Computed values

tetragonal barium phosphide (Ba$_3$P$_2$) (I$\bar{4}$2d) by HSE06 => computed band gap 0.77 eV